Formula & Space group & System & Functional & Remark & Result \\
\hline
monoclinic MgCd$_2$HgS$_4$ & Pm & uniaxial strain ε = +1.2% along [001] & DFT-PBEsol & doubtful & mean electronic relative permittivity 6.271; long-wavelength refractive index (mean over directions) 2.504 \\
trigonal ZrSiC$_2$ & P3m1 & - & DFT-r2SCAN & - & energy of formation -0.14 eV per atom \\
HfVSe4 & P2/m & - & r2SCAN+D3(BJ)+SOC & - & density of states within about 0.2 eV of the Fermi level 0.335 states/eV per atom; largest spin moment on one atom 1.482 μB; largest orbital moment on one atom, in size 0.017 μB \\
tetragonal Cd$_5$Cu & P4/mmm & - & DFT-PBEsol & - & volume 19.0 Å³ per atom \\
tetragonal AgHg$_2$InS$_4$ & I-42m & - & DFT-HSE06 & - & computed smallest direct gap 0.902 eV \\
monoclinic PbMg$_4$Te$_3$Se$_2$ & C2/m & - & DFT-PBEsol & - & shear modulus (Hill average) 30.84 GPa; Young's modulus (Hill average) 77.37 GPa; highest zone-centre vibration of the computed cell 244.2 cm⁻¹; Poisson's ratio (Hill average) 0.255; longitudinal speed of sound in a polycrystal 4.090 km/s; transverse speed of sound in a polycrystal 2.346 km/s \\
tetragonal Mg$_5$HgO$_6$ & P4/mmm & - & DFT-PBEsol & - & volume 10.6 Å³ per atom \\
tetragonal AgIn$_2$BiS$_2$ & I-4m2 & - & DFT (LDA) & - & computed band gap 0.00 eV \\
rhombohedral Pb$_2$Hg$_2$S$_3$Se & R-3m & - & DFT-r2SCAN & - & density 8.485 g/cm³; mean distance to the nearest neighbour 2.868 Å; lattice constant a 4.105 Å; lattice constant c 39.85 Å; mean distance from the Hg site to its 6 nearest neighbours 2.809 Å \\
Ag5Cu & P-3m1 & - & DFT-HSE06 & - & volume 16.8 Å³ per atom \\
orthorhombic carbon bisulfide & Cmce & under an applied pressure of 6 GPa & rVV10 & - & computed smallest direct gap 1.829 eV \\
hexagonal ScPdSn & P6$_3$mc & - & WC & doubtful: it includes the strain energy of another functional's geometry & energy of formation -0.87 eV per atom \\